compound, space group, system, method, remark, result
alpha-aluminum oxide, R-3c, "pair made of substitutional Ca on the Al site and an interstitial H atom, charge -1, spin 1/2, about C1 symmetry, nucleus: O with 4 Al at 1.86 to 2.01 Å and 1 H at 2.01 Å, 2.01 Å from the atom with the most spin", r2SCAN on HSE06 geometries, this charge is never the stable one, quadrupole coupling eQVzz/h of ¹⁷O 2.03 MHz; net spin on the atom (in its Voronoi cell) 0.056 electrons
monoclinic ZrO2, P21/c, "F on O's site next to Nb on Zr's site, charge +1, spin 1/2, on the O site with 3 Zr at a mean 2.09 Å, about C1 symmetry, nucleus: O with 1 Nb at 1.99 Å and 2 Zr at 2.11 to 2.18 Å, 1.99 Å from the atom with the most spin", r2SCAN on HSE06 geometries, -, quadrupole coupling eQVzz/h of ¹⁷O -1.43 MHz; net spin on the atom (in its Voronoi cell) 0.017 electrons
ZrSiO4, I41/amd, "La on Zr's site, charge +1, spin 1, about C1 symmetry, nucleus: O with 1 Si at 1.66 Å and 2 Zr at 2.23 to 2.29 Å, 5.67 Å from the atom with the most spin", HSE, "the defect's images may have set the spin's place; the sign means little, as η is near 1", quadrupole coupling eQVzz/h of ¹⁷O -4.50 MHz; field-gradient asymmetry η 0.96
monoclinic hafnia, -, "substitutional Sr on the Hf site, charge -1, spin 1/2, about C1 symmetry, nucleus: O with 2 Hf at 2.02 to 2.09 Å, 1 O at 2.09 Å and 1 Sr at 2.38 Å, with the most spin", r2SCAN on HSE06 geometries, this charge is never the stable one, quadrupole coupling eQVzz/h of ¹⁷O -8.43 MHz; net spin on the atom (in its Voronoi cell) 0.531 electrons